Computed values

1. amorphous Ga-Zn oxide (Ga:Zn = 2:1), Ga atom (with a share of the trapped electrons; neighbours O at 1.87, 1.89 and 1.94 Å; nearest metal Ga at 2.67 Å; 1.43 Å from the defect) at an O vacancy (charge 0; the missing O was bonded to 2 Ga and 1 Zn; nearest metals Ga at 1.4 Å, Ga at 1.7 Å, Zn at 2.1 Å, Ga at 3.5 Å and Ga at 3.8 Å): LAK on r2SCAN geometries (remark: such values missed their lab check; a learned potential made the glass; the sign means little, as η is near 1) nuclear quadrupole coupling constant C_Q of ⁷¹Ga -13.8 MHz, electric-field-gradient (EFG) asymmetry η 0.81